Computed values

[DFT (LDA)] Mg2Be4Se3Te3 (P3m1), on the lattice of Cd2Be4Se3Te3: conduction-band effective mass = 0.22 m_0
[rev-vdW-DF2] trigonal SnPtS₄ (P3m1), (0001) biaxial strain, ε = -1%: conduction-band effective mass = 0.54 m_0